DFT results

[optB86b-vdW on r²SCAN geometries] TiN (space group Fm-3m, No. 225), vacancy-mediated Cd diffusion, on Ti's site, paired with a vacancy of Ti (remark: not checked against measurements): vacancy–solute binding energy, positive for attraction = 0.03 eV